formula; method; remark; E_sub (Zn replacing Si, solid Zn and Si as references) [eV]
Zn substituting for one Si atom at a depth of 5.1 Å in Si/Ti-terminated Ti5Si3(0001); r2SCAN+rVV10 on rescaled rev-vdW-DF2 geometries; "the same calculation in rev-vdW-DF2 missed its lab check on pure metals; the slab may have a lower magnetic state"; 1.81